- zinc-blende SiC, W dopant on a Si site: r²SCAN tungsten Bader net charge at a total defect charge of +2 2.00 e, tungsten Bader net charge at a total defect charge of +1 1.81 e, tungsten Bader net charge at a total defect charge of 0 1.58 e
- gas-phase dissociative ionization e⁻ + Ru(allyl)2 → Ru(allyl) + allyl⁺ + 2 e⁻: CCSD(T)//ωB97X-D3(BJ) (remark: not checked against measurements; a ground state's spin is unsure) 0 K thermochemical limit for the reaction 11.47 eV
- an α-In2Se3-type monolayer of Ga2S3, at -2% biaxial strain, relaxed from a polar start, fourfold metal below and sixfold above: HSE06 on r2SCAN+rVV10 geometries (remark: not checked against measurements) out-of-plane 2D polarization (positive upward) -15.24 pC/m, ΔV (vacuum above minus vacuum below) -1.721 V
- Ti/C co-doped Al0.67Sc0.33N (4.17% Ti on metal sites, 4.17% C on anion sites) constrained to the flat-layered hexagonal geometry, zero stress, one Al30Sc16Ti2C2N46 special quasirandom structure (SQS): LDA (remark: not checked against measurements) relative energy with respect to the wurtzite phase 24.6 meV per formula unit